* Cu substituting for Si at the Σ3 (111)[1-10] symmetric tilt grain boundary in fluorite NiSi2, most stable site, one solute atom per 0.88 nm²: DFT (r2SCAN) nearest Ni neighbor distance of the Cu solute 2.40 Å, nearest Si neighbor distance of the Cu solute 2.52 Å, Bader charge on the Cu solute atom 0.08 e, V$_{Voronoi}$ of the Cu solute 13.8 Å³